First-principles data

film of Ti(10-11) on AlGaAs2(100) [zincblende (110)] by r2SCAN+rVV10 -> shortest interatomic distance across the interface 2.50 angstrom, interface dipole barrier -0.292 eV
film of Fe(100) on AlSb(100), fit 2 by r2SCAN+rVV10 -> shortest interatomic distance across the interface 2.42 angstrom, interface dipole barrier -0.952 eV
film of Fe4N(110) on rhombohedral LaAlO3(11-20), fit 3 by r2SCAN+rVV10 -> shortest interatomic distance across the interface 1.93 angstrom, interface dipole barrier 0.403 eV
film of PtSe2(0001) on RbPrSe2(0001) by r2SCAN+rVV10 -> shortest interatomic distance across the interface 3.26 angstrom, interface dipole barrier 2.76 eV
film of In(101) on tetragonal GeO2(100), fit 2 by r2SCAN+rVV10 -> shortest interatomic distance across the interface 2.48 angstrom, interface dipole barrier -1.53 eV
film of CuAl(001) on BeTe(100) by r2SCAN+rVV10 -> shortest interatomic distance across the interface 2.25 angstrom, interface dipole barrier -0.872 eV
film of Cu(100) on SiGe(110) by r2SCAN+rVV10 -> shortest interatomic distance across the interface 2.28 angstrom, interface dipole barrier -0.363 eV
Pnma Sr2Si(001) on P3221 SiO2(10-10) by r2SCAN+rVV10 -> shortest interatomic distance across the interface 2.28 angstrom
film of hexagonal C(0001) on NaCl(100) by r2SCAN+rVV10 -> shortest interatomic distance across the interface 3.45 angstrom, interface dipole barrier -0.191 eV
film of FeSn(0001) on MgBr2(0001) by r2SCAN+rVV10 -> shortest interatomic distance across the interface 3.49 angstrom, interface dipole barrier 0.317 eV
film of Ba2Nb5O9(001) on cubic GeTe(100) by r2SCAN+rVV10 -> shortest interatomic distance across the interface 3.61 angstrom, interface dipole barrier -1.87 eV
film of RuO2(100) on ZrSi2(010), fit 2 by r2SCAN+rVV10 -> shortest interatomic distance across the interface 1.70 angstrom
film of NdSb(100) on ZnSb2O6(100) by r2SCAN+rVV10 -> shortest interatomic distance across the interface 2.13 angstrom, interface dipole barrier -2.37 eV
film of CuSe2(101) on NaCl(100) by r2SCAN+rVV10 -> shortest interatomic distance across the interface 3.32 angstrom, interface dipole barrier 0.105 eV
film of CoPt(001) on SrO(100) by r2SCAN+rVV10 -> shortest interatomic distance across the interface 2.28 angstrom, interface dipole barrier 2.67 eV
film of NiSb2(010) on TeO3(01-12), fit 2 by r2SCAN+rVV10 -> shortest interatomic distance across the interface 1.93 angstrom, interface dipole barrier -3.39 eV